Crystal, Space group, Case, Method, Remark, Result
Sc2IrPtIn4, No. 38, "neutral missing scandium atom (next to 2 Pt), 24-atom host supercell, chemical potentials taken from the elemental phases", vdW-DF-cx, doubtful: it includes the strain energy of another functional's geometry, energy of formation 2.61 eV
Ta2Ru3Al(101) surface, No. 123, 8.8 Å slab, AM05, -, DOS within ~0.2 eV of E_F 0.672 states/eV per atom
Y4BSeS2, Cmmm, -, DFT-LDA, -, DOS within ~0.4 eV of E_F 0.302 states/eV per atom
MoIr, -, "(110) thin film, approximately 10 Å thick, {100} in cubic notation, with cobalt replacing the outermost iridium", r2SCAN meta-GGA, -, DOS within ~0.2 eV of E_F 0.759 states/eV per atom; spin polarisation of the electronic states near the Fermi level -20.75 %
TiAl4, I4/m, -, WC, doubtful: it includes the strain energy of another functional's geometry, E_form -0.22 eV per atom
MgY2(110) surface, No. 123, 5.2 Å slab, r2SCAN meta-GGA, -, WF 3.15 eV
GaAl4As2Sb3, P1, "neutral Sb vacancy (next to 4 Al), 40-atom cell, from the pure elements", DFT (PBEsol), -, energy of formation 3.15 eV
PtAg2Cu3, Pmmm, -, HSE06 hybrid DFT, -, DOS within ~0.4 eV of E_F 0.261 states/eV per atom